First-principles data

The (0001) facet of alpha-quartz GeO₂ (5.7 Å thick film) was studied in rigid-ion Morse (force field), where its surface energy per unit area equals 2.29 J m-2.
The (101̄0) facet of Nb₂AlC MAX phase (5.4 Å thick film) was studied in DFT (PBE), where its surface energy per unit area equals 2.58 J m-2.
Within DFT (PBEsol), the (0 1 0) facet of Li₄AlTaO₆ (space group Amm2, no. 38) (5.2 Å thick film) is found to have a surface energy per unit area of 0.53 J m-2.
Within DFT-LDA, the (1 0 0) facet of tetragonal ZrO₂ (10.7 Å thick film) is found to have a surface energy per unit area of 1.49 J m-2. As measured, ZrO2 (tetragonal, P42/nmc) has a mean surface energy of 0.9 J/m² (nanostructure, surface enthalpy, nanocrystalline samples, area from XRD crystallite size, oxide melt solution calorimetry).
The (112̄0) facet of Li₃Sb (space group P6₃/mmc, no. 194) (9.1 Å thick film) was studied in DFT-LDA, where its surface energy per unit area equals 0.64 J m-2.
The (110) surface of Au (space group Fm-3m) (11.4 Å film) was studied in r2SCAN meta-GGA, where its surface energy per unit area equals 1.12 J m-2. Experiment gives Au (fcc, Fm-3m) a mean surface energy of 1.4 J/m².
The (112̄0) facet of Li₂ZnSi₃ (space group P3m1, no. 156) (8.1 Å thick film) was studied in rSCAN (remark: doubtful: it includes the strain energy of another functional's geometry), where its surface energy per unit area equals 0.84 J m-2.
Within DFT (PBEsol), the (112̄0) facet of RhCo (space group P6̄m2, no. 187) (7.9 Å thick film) is found to have a surface energy per unit area of 2.76 J m-2.
Within PBE+rVV10L, the (0 0 1) facet of rock-salt HfN (space group Fm3̄m, no. 225) (9.1 Å thick film) (remark: doubtful: it includes the strain energy of another functional's geometry) is found to have a surface energy per unit area of 1.90 J m-2.
Within DFT (PBEsol), the (101̄0) facet of Zn₂SSe (space group P6₃mc, no. 186) (3.4 Å thick film) (remark: doubtful: it includes the strain energy of another functional's geometry) is found to have a surface energy per unit area of 0.34 J m-2.
The (101̄1) facet of TiO₂ (space group P3₂21, no. 154) (3.9 Å thick film) was studied in DFT (PBE) (remark: doubtful: it includes the strain energy of another functional's geometry), where its surface energy per unit area equals 0.51 J m-2. Experimentally, TiO2 (rutile, P42/mnm) has a mean surface energy of 2.2 J/m² (calorimetry).
Within r2SCAN meta-GGA, the (112̄0) facet of Al₂CO (space group P6̄m2, no. 187) (8.7 Å thick film) (remark: doubtful: it includes the strain energy of another functional's geometry) is found to have a surface energy per unit area of 1.39 J m-2.
Within DFT (PBEsol), the (101̄0) facet of In₆As₃SbP₂ (space group P31m, no. 157) (19.3 Å thick film) is found to have a surface energy per unit area of 0.53 J m-2.
The (11-20) surface of SrMg2CO (space group P3m1) (7.5 Å film) was studied in MACE-MPA-0+D3(BJ) (machine-learned potential), where its surface energy per unit area equals 1.11 J m-2.
The (112̄0) facet of PbSiGe₂ (space group P3m1, no. 156) (4.2 Å thick film) was studied in PET-OMAD-S (machine-learned potential), where its surface energy per unit area equals 0.70 J m-2.
The (1 1 0) facet of fcc Co (10.0 Å thick film) was studied in MEAM (force field), where its surface energy per unit area equals 2.25 J m-2. Experimentally, Co (Fm-3m) has a mean surface energy of 2.282 J/m² (high temperature, near melting point).
Within DFT (PBE), the (1 0 1) facet of Bi₂O₂Te (space group I4/mmm, no. 139) (7.7 Å thick film) is found to have a surface energy per unit area of 0.37 J m-2.
Within DFT (PBE), the (1 1 1) facet of antifluorite K₂Se (space group Fm3̄m, no. 225) (12.9 Å thick film) (remark: doubtful: it includes the strain energy of another functional's geometry) is found to have a surface energy per unit area of 0.12 J m-2.
The (110) surface of BaCaSi4 (space group C2221) (6.5 Å film) was studied in PET-MAD-S 1.6 (machine-learned potential), where its surface energy per unit area equals 0.62 J m-2.
Within DFT (PBEsol), the (0 1 0) facet of ZrTiSi₂ (space group P2₁/m, no. 11) (7.4 Å thick film) is found to have a surface energy per unit area of 2.07 J m-2.
The (0 1 0) facet of InSn (space group C2/m, no. 12) (5.1 Å thick film) was studied in DFT (PBEsol), where its surface energy per unit area equals 0.48 J m-2.
The (112̄0) facet of NiAs-type CrTe (8.1 Å thick film) was studied in DFT-LDA (remark: doubtful: it includes the strain energy of another functional's geometry), where its surface energy per unit area equals 0.82 J m-2.
The (112̄0) facet of Al₂B₃As₅ (space group R3m, no. 160) (7.2 Å thick film) was studied in PET-OMAD-S (machine-learned potential), where its surface energy per unit area equals 0.73 J m-2.
Within PET-MAD-S 1.6 (machine-learned potential), the (11-20) surface of CuPt-ordered InGaSb2 (space group R3m) (11.4 Å film) is found to have a surface energy per unit area of 0.48 J m-2.
The (0 1 0) facet of YScN₂ (space group C2/m, no. 12) (6.6 Å thick film) was studied in DFT (PBEsol), where its surface energy per unit area equals 2.26 J m-2.
Within revPBE, the (112̄0) facet of hexagonal close-packed Pt (8.3 Å thick film) (remark: doubtful: it includes the strain energy of another functional's geometry) is found to have a surface energy per unit area of 1.66 J m-2. As measured, Pt (Fm-3m) has a mean surface energy of 2.28 J/m² (polycrystal).
The (1 1 0) facet of zinc-blende CdS (18.7 Å thick film) was studied in DFT (PBE), where its surface energy per unit area equals 0.36 J m-2.
The (110) surface of CuPt (space group P4/mmm) (7.8 Å film) was studied in DFT (PBE), where its surface energy per unit area equals 1.68 J m-2.
The (0001) facet of β-Si₃N₄ (7.3 Å thick film) was studied in DFT (PBE), where its surface energy per unit area equals 2.68 J m-2. In the lab, Si3N4 (phase not stated) shows a mean surface energy of 1.8 J/m² (clean powder surface).
The (0001) facet of alpha-quartz SiO₂ (9.1 Å thick film) was studied in MS2 (remark: doubtful: it includes the strain energy of another functional's geometry), where its surface energy per unit area equals 2.44 J m-2. In experiments on SiO2 (quartz, P3121), the mean surface energy is 0.78 J/m² (powder).
The (0 1 0) facet of PdSeS (space group Pca2₁, no. 29) (11.4 Å thick film) was studied in PET-OMAD-S (machine-learned potential), where its surface energy per unit area equals 0.81 J m-2.
The (0 0 1) facet of rock-salt ScP (space group Fm3̄m, no. 225) (5.3 Å thick film) was studied in vdW-DF-cx (remark: doubtful: it includes the strain energy of another functional's geometry), where its surface energy per unit area equals 1.06 J m-2.